Computed values

| compound | space group | functional | result |
|---|---|---|---|
| LaCO | C2/m, #12 | r2SCAN+D3(BJ) | mean clamped-ion dielectric constant 4.339; directionally averaged long-wavelength refractive index 2.083 |
| Zn₃MgO₄ | Cmmm, #65 | r2SCAN | cell length a 6.019 angstrom; b lattice parameter 8.513 angstrom; lattice constant c 3.015 angstrom; theoretical density 6.113 g/cm³; average nearest-neighbor distance ⟨dNN⟩ 2.119 angstrom; shortest O–neighbor distance in the first coordination shell 2.108 angstrom |